DFT results

At the HSE06 on r2SCAN geometries level, an In atom (neighbours O at 2.10, 2.14, 2.15, 2.18 and 2.19 Å; nearest metal Ga at 3.01 Å; 2.41 Å from the defect) at an O vacancy (charge +1; the missing O was bonded to 3 In and 1 Ga; nearest metals Ga at 1.8 Å, In at 2.4 Å, In at 2.5 Å, In at 2.6 Å and Zn at 3.0 Å) in amorphous InGaZnO_x (In/Ga/Zn molar ratio 1/3/2) (remark: a learned potential made the glass; this form is never the stable one in HSE06) shows a s-channel spin population in the atom's projector augmented-wave sphere of 0.010 electrons, a p-electron spin moment of the atom within its PAW sphere of 0.007 electrons and a d component of the site-projected spin magnetisation (PAW sphere) of 0.003 electrons. At the DFT-r2SCAN level, an O atom (neighbours Ga at 1.87 Å (which has 3 O), Zn at 1.89 Å (3 O), Zn at 1.91 Å (4 O); 2.96 Å from the defect) at an O vacancy (charge +1; the missing O was bonded to 1 Ga and 3 Zn; nearest metals Zn at 1.8 Å, Ga at 1.8 Å, Zn at 2.4 Å, Zn at 2.7 Å and Zn at 3.3 Å) in amorphous InGaZnO_x (In/Ga/Zn molar ratio 1/3/6) (remark: a learned potential made the glass; this form is never the stable one in HSE06) shows a s-channel spin population in the atom's projector augmented-wave sphere of 0.006 electrons and a p-electron spin moment of the atom within its PAW sphere of 0.044 electrons. At the HSE06 on r2SCAN geometries level, an In atom (neighbours O at 2.06, 2.08, 2.10 and 2.23 Å; nearest metal Zn at 3.00 Å; 2.46 Å from the defect) at an O vacancy holding two H (charge +1; as H2; the missing O was bonded to 2 In, 1 Ga and 1 Zn; nearest metals Zn at 2.2 Å, Ga at 2.3 Å, In at 2.6 Å, In at 2.6 Å and Ga at 3.2 Å) in underdense amorphous InGaZnO4 of density 4.75 g/cm³ (remark: a learned potential made the glass; this form is never the stable one in HSE06) shows a s-channel spin population in the atom's projector augmented-wave sphere of 0.005 electrons, a p-electron spin moment of the atom within its PAW sphere of 0.004 electrons and a d component of the site-projected spin magnetisation (PAW sphere) of 0.003 electrons. According to HSE06 on r2SCAN geometries, a Ga atom (neighbours O at 1.83, 1.85, 1.86 and 1.92 Å; nearest metal Zn at 2.93 Å; 6.03 Å from the defect) at an O vacancy holding one H (charge 0; as H on metal; the missing O was bonded to 3 Ga; nearest metals Ga at 1.8 Å, Ga at 1.9 Å, Ga at 2.3 Å, Zn at 3.1 Å and Zn at 3.2 Å) in a-GaZnO (Ga:Zn = 1:1) (remark: a learned potential made the glass; this form is never the stable one in HSE06) has a s-channel spin population in the atom's projector augmented-wave sphere of -0.001 electrons, a p-electron spin moment of the atom within its PAW sphere of -0.001 electrons and a d component of the site-projected spin magnetisation (PAW sphere) of 0.000 electrons. At the DFT-r2SCAN level, an O atom (neighbours Ga at 1.86 Å (which has 4 O), Zn at 2.05 Å (4 O), Zn at 2.10 Å (5 O), Ga at 2.14 Å (5 O); 5.52 Å from the defect) at an O vacancy holding one H (charge 0; as H on metal; the missing O was bonded to 2 Ga; nearest metals Ga at 1.8 Å, Ga at 2.5 Å, Zn at 2.7 Å, Ga at 2.8 Å and Zn at 3.0 Å) in amorphous InGaZnO_x (In/Ga/Zn molar ratio 1/4/1) (remark: a learned potential made the glass; this form is never the stable one in HSE06) shows a s-channel spin population in the atom's projector augmented-wave sphere of 0.007 electrons and a p-electron spin moment of the atom within its PAW sphere of 0.070 electrons. At the DFT-r2SCAN level, a Ga atom (neighbours O at 1.80, 1.83, 1.85 and 1.90 Å; nearest metal Ga at 2.78 Å; 4.29 Å from the defect) at an O vacancy (charge +1; the missing O was bonded to 2 Ga; nearest metals Ga at 1.9 Å, Ga at 2.9 Å, Ga at 3.1 Å, Ga at 3.4 Å and Ga at 3.5 Å) in amorphous Ga2O3 (remark: a learned potential made the glass; this form is never the stable one in HSE06) shows a s-channel spin population in the atom's projector augmented-wave sphere of 0.001 electrons, a p-electron spin moment of the atom within its PAW sphere of 0.001 electrons and a d component of the site-projected spin magnetisation (PAW sphere) of 0.000 electrons. According to DFT-r2SCAN, an O atom (neighbours Ga at 1.83 Å (which has 4 O), Ga at 1.83 Å (4 O), Zn at 2.07 Å (4 O); 2.55 Å from the defect) at an O vacancy (charge +1; the missing O was bonded to 2 Ga and 2 Zn; nearest metals Ga at 2.2 Å, Ga at 2.3 Å, Zn at 2.4 Å, Zn at 2.6 Å and Ga at 3.5 Å) in a-GaZnO (Ga:Zn = 2:1) (remark: a learned potential made the glass; this form is never the stable one in HSE06) has a s-channel spin population in the atom's projector augmented-wave sphere of 0.004 electrons and a p-electron spin moment of the atom within its PAW sphere of 0.037 electrons. According to HSE06 on r2SCAN geometries, an In atom (neighbours O at 2.06, 2.09, 2.29 and 2.30 Å; H at 1.79 Å; nearest metal Zn at 3.14 Å; 1.79 Å from the defect) at an O vacancy holding one H (charge 0; as H on metal; the missing O was bonded to 4 In; nearest metals In at 2.1 Å, In at 2.1 Å, In at 2.6 Å, In at 2.6 Å and In at 2.9 Å) in amorphous InGaZnO_x (In/Ga/Zn molar ratio 3/1/1) (remark: a learned potential made the glass; it may ionize in a larger cell; this form is never the stable one in HSE06) has a s-channel spin population in the atom's projector augmented-wave sphere of 0.019 electrons, a p-electron spin moment of the atom within its PAW sphere of 0.015 electrons and a d component of the site-projected spin magnetisation (PAW sphere) of 0.002 electrons.